Calculated properties

LAK on r2SCAN geometries run on amorphous Ga-Zn oxide (Ga:Zn = 1:2), metal with a share of the trapped electrons at an O vacancy holding one H (charge -1; with two electrons trapped on metals) (remark: such values missed their lab check; a learned potential made the glass; some sites may ionize in a larger cell; some sites include a lasting rearrangement of the glass; most sites are probably less stable than at charge +1) finished: size of the quadrupole coupling C_Q of ⁷¹Ga (mean over 18 sites where that is Ga) = 27.1 MHz, size of the quadrupole coupling C_Q of ⁷¹Ga (lowest of 18 sites where that is Ga) = 15.1 MHz, size of the quadrupole coupling C_Q of ⁷¹Ga (highest of 18 sites where that is Ga) = 48.8 MHz, scatter (1σ) of the size of the quadrupole coupling C_Q of ⁷¹Ga (over 18 sites where that is Ga) = 7.7 MHz
HSE06 on r2SCAN geometries run on amorphous In-Ga-Zn-O (In:Ga:Zn = 4:1:1), metal with a share of the trapped electrons at an O vacancy holding one H (charge -1; with two electrons trapped on metals) (remark: such values missed their lab check; a learned potential made the glass; most sites may ionize in a larger cell; some sites aren't minima in HSE06; some sites include a lasting rearrangement of the glass; most sites are probably less stable than at charge +1) finished: size of the quadrupole coupling C_Q of ⁷¹Ga (mean over 9 sites where that is Ga) = 16.5 MHz, size of the quadrupole coupling C_Q of ⁷¹Ga (lowest of 9 sites where that is Ga) = 9.0 MHz, size of the quadrupole coupling C_Q of ⁷¹Ga (highest of 9 sites where that is Ga) = 28.2 MHz, scatter (1σ) of the size of the quadrupole coupling C_Q of ⁷¹Ga (over 9 sites where that is Ga) = 6.1 MHz